WHCl4⁺ + H + 2e⁻ channel in electron ionization of gaseous WH2Cl4
functional: ωB97M-V//ωB97X-D3(BJ)
remark: not checked against measurements
0 K thermochemical threshold energy: 10.19 eV

He–N pair (neutral atoms, isolated), lowest electronic state found, positive if the N end is positive
functional: scalar-relativistic r2SCAN
electric dipole moment μ(r = 0.05 Å): -0.09 D
electric dipole moment μ(r = 0.07 Å): -0.19 D
electric dipole moment μ(r = 0.1 Å): -0.40 D
electric dipole moment μ(r = 0.125 Å): -0.59 D
electric dipole moment μ(r = 0.15 Å): -0.79 D
electric dipole moment μ(r = 0.2 Å): -1.13 D

Mo in Im-3m, No. 229, interstitial F (F_i) diffusion, under 1 bar each of HF and H2, as if the solution stayed dilute and no compound formed
functional: PBEsol + harmonic transition-state theory on rescaled r2SCAN geometries and vibrations
remark: not checked against measurements
common logarithm of the permeability coefficient in atoms per metre per second at 100 °C: -45.2
common logarithm of the permeability coefficient in atoms per metre per second at 400 °C: -17.3
common logarithm of the permeability coefficient in atoms per metre per second at 800 °C: -4.2

otherwise H-covered 4H-SiC(0001) with bilayer steps, reaction BH2* → BH* + H* (decomposition of an adsorbed fragment; the group's H moves to a surface C atom that is two bonds from its site) at two neighbouring atoms of a step's edge (C-BH2 and bare C), 2.62 nm² cell
functional: r2SCAN+rVV10
remark: this method missed its lab check on barriers; other bonds change too
barrier for the reverse reaction: 1.50 eV

beta-Ga2O3 in C2/m, No. 12, O-site As, on the O site with 3 Ga neighbours at a mean 1.87 Å, net spin 0 μB at charge +1 and 1 μB at charge 0, in a metastable form at charge 0
functional: DFT-r2SCAN
remark: one charge is never the lowest (negative U); this method missed its lab check
donor level (+/0) above Ev: 2.70 eV
donor ionization energy (+/0): 0.32 eV

amorphous Al2O3 with 7.2×10¹⁴ OH/cm², reaction O-[C3H9Si]* + MoCp2H2 → O-MoH(C5H5)2* + [C3H9Si]H (MoCp2H2 = bis(cyclopentadienyl)dihydridomolybdenum) at a full inhibitor layer of (dimethylamino)trimethylsilane (bound by SiMe3(NMe2) + H* → SiC3H9* + C2H7N; 2.7 per nm²), 1.11 nm² cell
functional: rev-vdW-DF2//r2SCAN+rVV10
remark: not checked against measurements; one patch of a glass that a learned potential made; the slab has a lower form
final-state energy with products adsorbed, relative to reactants at infinite separation: 1.13 eV
overall reaction energy, separated reactants to separated products: 1.43 eV

self-trapped holes (a peroxide at charge +2) in amorphous In-Ga oxide (In:Ga = 1:1), on atoms within a few Å of an O site at the top of the valence band, originally bonded to Ga at 1.85 Å, In at 2.02 Å, In at 2.22 Å
functional: HSE06 (relaxed in HSE06)
remark: a learned potential made the glass; not checked against measurements, and a related check on crystals missed; one site in one model
correlation energy U: -1.16 eV

gas-phase reaction Cr(iPr-amd)3 + H2O → Cr(OH)(iPr-amd)2 + HiPr-amd, iPr-amd: N,N'-diisopropylacetamidinato
functional: ωB97M(2)//PBE0-D3(BJ)
remark: not checked against measurements
ΔH_rxn at 298 K: 73.8 kJ/mol